Formula & Case & Method & Remark & Shift of the absorption onset to higher energy on adding as many holes to the rigid bands of the undoped host [eV] & Plasma effective mass of holes (undoped host, rigid bands, same carrier density) [m₀] & ħω_p (unscreened, undoped host in the RBA, equal hole density) [eV] \\
\hline
Ge-substituted InSb (F-43m, 6.25% Ge occupancy on the Sb site, 9.0×10²⁰ cm⁻³) & neutral dopant repeated periodically, cell clamped at the dopant-free r2SCAN+rVV10 lattice, SO coupling ignored & LAK on r2SCAN geometries & the same calculation in HSE06 missed its lab check & 0.600 & 0.405 & 1.75 \\